oxygen vacancy with incorporated nitrogen near the interface between amorphous Al<sub>2</sub>O<sub>3</sub> and the amorphous InGa<sub>3</sub>Zn<sub>2</sub>O<sub>8</sub> beneath it, z = 0.7 Å into amorphous Al<sub>2</sub>O<sub>3</sub>, with z = 0 at interface 1 | HISS (remark: one site in one model; a metastable level in HSE06; includes a wider rearrangement of the stack; the same calculation in HSE06 missed its lab check) | transition level above valence band of amorphous InGa3Zn2O8 (+2/+1) 1.67 eV